Computed values

rhombohedral ordered Ga₀.₄Al₀.₆P₀.₆As₀.₄ [R3m, rhombohedral], (0001) plane strained biaxially by +1%, remaining dimensions unchanged by HSEsol => theoretical direct gap Eg,dir 2.022 eV
Heusler ScNi₂In by WC+SOC => density of states within about 0.2 eV of the Fermi energy 0.617 states/eV per atom, mean Fermi velocity ⟨vF⟩ 4.861 10⁵ m/s
trigonal ordered Al₀.₅In₀.₅WO₄ [P3̄m1, trigonal] by DFT-HSE06 => V/N 17 Å3/atom
1T-PtS2 [P-3m1] by DFT (LDA) (remark: doubtful: it relaxed to a cell whose proportions differ from the given one's by over 8%) => theoretical E_gap 0.0 eV; vs lab value: band gap 0.95 eV (layer-type structure)
Cr2O [P-3m1], on the lattice of V2O by MS2 => density of states within about 0.2 eV of the Fermi energy 0.630 states/eV per atom, mean Fermi velocity ⟨vF⟩ 2.377 10⁵ m/s, degree of spin polarisation around EF -45.90 %, highest spin moment of any atom 1.330 μB
trigonal Ca₂SnTe₃ [P3̄m1, trigonal] by DFT-r2SCAN => formation energy from the elements -1.3 eV per atom
tetragonal SrHfPt₂ [P4/mmm, tetragonal] by OFR2 => density of states within about 0.2 eV of the Fermi energy 0.540 states/eV per atom, mean Fermi velocity ⟨vF⟩ 5.078 10⁵ m/s
TiMn2Ga [Fm-3m], +2.4% biaxial strain in the (001) plane by DFT-r2SCAN (remark: doubtful) => theoretical E_gap 0.0 eV